First-principles data

Task: estimate the DFT-HSE06 result for AsIn4P2Sb (11-20) in P3m1, trigonal (8.6 Å thin film) (remark: doubtful: it includes the strain energy of another functional's geometry).
Answer: γ_surf 0.42 J/m²

Q: What does DFT (LDA) give for Al12Co (001) in Im-3, cubic (7.4 Å thin film) (remark: doubtful: it includes the strain energy of another functional's geometry)?
A: The γ_surf is 1.15 J/m².

Q: What does PET-OMat-S (machine-learned potential) give for CoFeSb2Ti2 (11-20) in R3m, rhombohedral (6.2 Å thin film)?
A: The γ_surf is 1.66 J/m².

Q: What does BEEF-vdW give for nickel metasilicate (001) in C2/c, monoclinic (4.9 Å thin film) (remark: doubtful: it includes the strain energy of another functional's geometry)?
A: The γ_surf is 1.15 J/m².

Q: What does PET-MAD-S 1.6 (machine-learned potential) give for Pt3Rh (111) in Pm-3m, cubic (4.5 Å thin film)?
A: The γ_surf is 1.87 J/m².

Q: What does DFT-HSE06 give for the (010) surface of AgZnGaTe3 in Cm (6.5 Å film)?
A: The γ_surf is 0.25 J/m².

Q: What does r²SCAN+SOC give for PtSiY2 (010) in Amm2, orthorhombic (9.9 Å thin film)?
A: The γ_surf is 1.48 J/m².

Q: What does PET-OMat-S (machine-learned potential) give for Al3Co3Ni (11-20) in R3m, rhombohedral (4.0 Å thin film)?
A: The γ_surf is 1.71 J/m².

Task: estimate the DFT-r2SCAN result for AgPt (10-11) in R-3m, rhombohedral (4.8 Å thin film).
Answer: γ_surf 1.47 J/m²

Task: estimate the r²SCAN+SOC result for the (010) surface of BaIn2Ga in Amm2 (5.0 Å film) (remark: doubtful: it includes the strain energy of another functional's geometry).
Answer: γ_surf 0.54 J/m²

Task: estimate the CHGNet 0.3.0 (machine-learned potential) result for rock-salt tin monotelluride (11-20) in Fm-3m, cubic (4.4 Å thin film).
Answer: γ_surf 0.10 J/m²

Task: estimate the PET-OMat-S (machine-learned potential) result for FeKMo2O8 (10-10) in P-3m1, trigonal (14.8 Å thin film).
Answer: γ_surf 1.91 J/m²

Q: What does PET-OMat-S (machine-learned potential) give for Te4Ti5 (101) in I4/m, tetragonal (13.8 Å thin film)?
A: The γ_surf is 1.01 J/m².

Task: estimate the PET-OMat-S (machine-learned potential) result for the (100) surface of Fe8Pt in I4/mmm (17.1 Å film).
Answer: γ_surf 2.44 J/m²

Task: estimate the DFT-PBEsol result for Pd2Ti3 (110) in P4/mmm, tetragonal (8.0 Å thin film).
Answer: γ_surf 2.05 J/m²

Q: What does HISS give for AgLaPdSn2 (100) in P4/nmm, tetragonal (6.8 Å thin film) (remark: doubtful: it includes the strain energy of another functional's geometry)?
A: The γ_surf is 1.09 J/m².

Task: estimate the vdW-DF result for diindium tritelluride (10-11) in R-3c, rhombohedral (6.1 Å thin film) (remark: doubtful: it includes the strain energy of another functional's geometry).
Answer: γ_surf 0.05 J/m²

Task: estimate the PET-MAD-S 1.6 (machine-learned potential) result for PdPtSe2Te2 (010) in P21/c, monoclinic (13.0 Å thin film).
Answer: γ_surf 0.29 J/m²

Task: estimate the PET-OMat-S (machine-learned potential) result for the (001) surface of NiCu in C2/m (12.7 Å film).
Answer: γ_surf 1.96 J/m²

Task: estimate the r²SCAN+SOC result for AlBiS2 (11-20) in R-3m, rhombohedral (5.2 Å thin film) (remark: doubtful: it includes the strain energy of another functional's geometry).
Answer: γ_surf 0.48 J/m²

Task: estimate the DFT (LDA) result for the (110) surface of CaRhZn in Pnma (11.1 Å film) (remark: doubtful: it includes the strain energy of another functional's geometry).
Answer: γ_surf 1.69 J/m²

Q: What does DFT-r2SCAN give for GaNiZr (10-10) in P-62m, hexagonal (11.8 Å thin film)?
A: The γ_surf is 2.27 J/m².

Task: estimate the MACE-MPA-0 (machine-learned potential) result for Mg2ScZn (100) in I4/mmm, tetragonal (4.5 Å thin film).
Answer: γ_surf 0.92 J/m²

Q: What does DFT (LDA) give for AuGa2SnSr (100) in Imm2, orthorhombic (8.7 Å thin film) (remark: doubtful: it includes the strain energy of another functional's geometry)?
A: The γ_surf is 0.99 J/m².